Computed values

We ran DFT-r2SCAN on Rb$_{2}$Hg$_{3}$ZnF$_{12}$ (space group #166) and found that its main component V$_{zz}$ of the EFG tensor at Hg is -7.80 ×10²¹ V/m² and its asymmetry parameter of the electric field gradient at Hg is 0.17.

We ran DFT-r2SCAN on a substitutional arsenic dopant complexed with a substitutional arsenic dopant ($\mathrm{As_{C}}$–$\mathrm{As_{C}}$) in diamond (carbon) (remark: As_C–As_C(-2) is lower with its parts further apart; As_C–As_C(-1) is lower with its parts further apart) and found that its metastable ε(2-/-) − E$_{v}$ is 3.50 eV.